With PET-OMat-S (machine-learned potential), we obtain for ScZrFeCo (space group P4mm, no. 99) a largest normal-mode wavenumber at the simulation cell's Brillouin-zone center of 298.6 cm-1. With HSE06, we obtain for Ca2SF2 (space group P-3m1) a calculated bandgap energy of 4.76 eV. With r2SCAN, we obtain for HfGeO4 (space group Pmmm, no. 47) a hole effective mass m_h* harmonically averaged over directions of 1.958 mₑ, a Voigt–Reuss–Hill shear modulus of 115.9 GPa, a Young's modulus (Voigt–Reuss–Hill average) of 298.1 GPa, a Poisson's ratio ν_H in the Hill approximation of 0.286 and an isotropic aggregate V_P of 6.992 km s⁻¹. Calculations on Pb2AlTaO6 (space group Fm-3m, no. 225) with LDA (remark: doubtful: it includes the strain energy of another functional's geometry) yield a formation enthalpy of -2.62 eV per atom.